First-principles data

Q: What does LC-ωPBE-D3(BJ)/SMD//B3LYP-D4 give for the aqueous cleavage of the Si-N bond of SiF3-NHSiH3 (a cluster model of silicon nitride) by H3PO4 with H3O⁺ (3 further explicit waters, etchant at 1 mol/L, its parts already together, associative path) (remark: this method missed its lab check)?
A: The TS4 free energy referenced to the infinitely separated reactants (Si–N bond rupture and H transfer, 25 °C) is 22.5 kJ/mol and the product-complex free energy at 25 °C, referenced to the free reactants is -36.9 kJ/mol.

Q: What does r²SCAN-D4/SMD//B3LYP-D4 give for Ti–O bond cleavage in the titanium silicate cluster model Ti(OSiH₃)₂(OH)–OSiH₃ by aqueous H₂O₂ with the reagent's O–O bond left intact (3 added explicit waters, c(etchant) = 1 mol/L, via initial addition of the new group to the metal) (remark: this method missed its lab check; in ωB97M-V/SMD it lies below a neighboring minimum, so is no barrier from that side; includes the metal's uptake of water; the metal may hold too few waters; forms with a further bridge, which can be much lower, were left out)?
A: The ΔG(isolated reactants → H-transfer TS4) at 25 °C is -11.8 kJ/mol.

Q: What does PBE0-D3(BJ)/SMD//B3LYP-D4 give for the aqueous cleavage of the Ti-O bond of Ti(OSiH3)2(OH)-OSiH3 (a cluster model of a silicate of Ti) by HF2⁻ (3 further explicit waters, etchant at 1 mol/L, a path on which the metal first binds the new group) (remark: this method missed its lab check; no saddle was found, so a constrained structure stands in for it; includes the metal's uptake of water; the metal may hold too few waters; forms with a further bridge, which can be much lower, were left out)?
A: The Gibbs free energy of the fourth transition state (Ti-O bond cleavage) relative to the separated reactants at 25 °C is 9.9 kJ/mol.

Q: What does LC-ωPBE-D3(BJ)/SMD//B3LYP-D4 give for Si–N bond cleavage in Si(OH)₂F-NHSiH₃ (a silicon nitride cluster model) by OH⁻ with N(CH₃)₄⁺ in aqueous solution (1 M pre-complexed etchant, +3 explicit H2O, associative route) (remark: this method missed its lab check)?
A: The Gibbs free energy of the fourth transition state (Si-N bond cleavage) relative to the separated reactants at 25 °C is -0.6 kJ/mol and the product-complex free energy at 25 °C, referenced to the free reactants is -49.7 kJ/mol.

Task: estimate the DLPNO-CCSD(T)/CBS//B3LYP-D4 plus ωB97M-V/SMD solvation result for water-induced Ge–N bond breaking at an oxidized germanium nitride surface under aqueous conditions (cluster model: GeF₃-NH₂) (microsolvated by 3 additional waters, in pure water, associative channel) (remark: this method missed its lab check).
Answer: ΔG‡ of TS4 measured from the separated reactants (Ge–O bond-forming step, 25 °C) -30.1 kJ/mol, Gibbs free energy of the fourth intermediate (adduct) relative to the separated reactants at 25 °C -55.1 kJ/mol, relative Gibbs free energy of TS5 vs. separated reactants (Ge–N cleavage with H transfer, 25 °C) 24.1 kJ/mol and product-complex free energy at 25 °C, referenced to the free reactants -72.9 kJ/mol

Q: What does ωB97M-V/C-PCM//B3LYP-D4 give for aqueous-phase scission of the silicon–oxygen bond in SiF₃-OSi(OH)₃ (a molecular model for SiO₂) by the HF₂⁻ ion (plus 6 explicit H2O, etchant conc. 1 M, proceeding associatively) (remark: this method missed its lab check)?
A: The Gibbs free energy of the fourth transition state (Si-O bond cleavage) relative to the separated reactants at 25 °C is -22.5 kJ/mol and the product-complex free energy at 25 °C, referenced to the free reactants is -43.9 kJ/mol.

Q: What does r²SCAN-D4/SMD//B3LYP-D4 give for the cleavage of the Si–N bond of the silicon nitride cluster model SiF₃-N(SiH₃)₂ by HF in aqueous solution (1 extra explicit H2O, 1 M etchant, associative mechanism) (remark: this method missed its lab check; no saddle was found, so a constrained structure stands in for it)?
A: The Gibbs free energy of the fourth transition state (Si-N bond cleavage) relative to the separated reactants at 25 °C is -3.5 kJ/mol.